Simulation summary

We ran DFT (r2SCAN) on Sr$_{2}$Cu$_{5}$Ge$_{3}$ [Ibam] and found that its σ$_{abs}$/V for a small spherical nanoparticle in water at λ = 400–700 nm is 27 μm²/μm³ and its σ$_{abs}$/V for a small spherical nanoparticle in water at λ = 700–1350 nm is 5.5 μm²/μm³.